{"compound": "Ba₄P₂O", "space_group": "Cmce, no. 64", "method": "r2SCAN+SOC", "remark": "The undoped crystal's own electrons and holes change the coefficient by 10 μV/K or more up to 10¹⁸ per cm³ at 900 K, and the second set's often at heavier doping and lower temperature too. Those values hang on the gap, and on giving electrons and holes the same relaxation time. r2SCAN usually makes a gap too narrow. HSE06 gives these bands a gap of 1.58 eV", "undoped Seebeck coefficient (900 K) [μV/K]": -426}
{"compound": "beta-silver(I) telluride", "method": "r2SCAN+SOC", "remark": "The undoped crystal's own electrons and holes change the coefficient by 10 μV/K or more up to 10²⁰ per cm³ at 300 K, up to 10²⁰ at 600 K and up to 10²⁰ at 900 K, and the second set's often at heavier doping and lower temperature too. Those values hang on the overlap, and on giving electrons and holes the same relaxation time. r2SCAN can close a real gap. HSE06 gives these bands a gap of 0.03 eV", "undoped Seebeck coefficient (best conducting, 300 K) [μV/K]": -46, "undoped Seebeck coefficient (best conducting, 600 K) [μV/K]": -41, "undoped Seebeck coefficient (best conducting, 900 K) [μV/K]": -42, "undoped Seebeck coefficient (second, 300 K) [μV/K]": -26, "undoped Seebeck coefficient (second, 600 K) [μV/K]": -24, "undoped Seebeck coefficient (second, 900 K) [μV/K]": -24}
{"compound": "ordered CaMgGe₀.₅Si₀.₅", "space_group": "P4mm, no. 99", "method": "HSE06+SOC", "undoped Seebeck coefficient (300 K) [μV/K]": 71, "undoped Seebeck coefficient (600 K) [μV/K]": 64, "undoped Seebeck coefficient (900 K) [μV/K]": 46}
{"compound": "Hf3Pd4As4", "space_group": "Pm", "method": "HSE06+SOC", "undoped Seebeck coefficient (third, 300 K) [μV/K]": -21, "undoped Seebeck coefficient (third, 600 K) [μV/K]": -14, "undoped Seebeck coefficient (third, 900 K) [μV/K]": -3}